Computed values

CdSc3Ag2 in P4/mmm by LDA (VWN) => electronic density of states near the Fermi level (within about 0.2 eV) 0.951 states/eV per atom
LuHg in Pm-3m, cubic, on the lattice of LiHg by PBEsol => electronic density of states near the Fermi level (within about 0.2 eV) 0.910 states/eV per atom, mean Fermi velocity ⟨vF⟩ 4.359 10⁵ m/s
Cu6Ga2N in Fm-3m, cubic by MS2 (remark: doubtful) => electronic density of states near the Fermi level (within about 0.2 eV) 0.395 states/eV per atom
TaW3 in Immm, orthorhombic by HSE06 => electronic density of states near the Fermi level (within about 0.2 eV) 0.301 states/eV per atom, mean Fermi velocity ⟨vF⟩ 8.599 10⁵ m/s, shear modulus (VRH average) 132.2 GPa, Young's modulus (Voigt–Reuss–Hill average) 345.5 GPa, VRH Poisson's ratio 0.307, speed of sound (longitudinal, polycrystalline) 5.035 km s⁻¹